Simulation summary

Formula & Space group & Method & Result \\
\hline
ScNiSn & F-43m & PET-OMAD-S (machine-learned potential) & Voigt–Reuss–Hill shear modulus 35.82 GPa; VRH-averaged elastic modulus E 95.83 GPa; elastic stiffness constant C11 173.2 GPa; elastic stiffness constant C12 60.97 GPa; elastic stiffness constant C44 26.30 GPa; polycrystalline Poisson's ratio ν (Hill average) 0.338 \\
Ta2V5 & I4/mmm & rMS-RPBEl & V/N 14.7 Å3/atom \\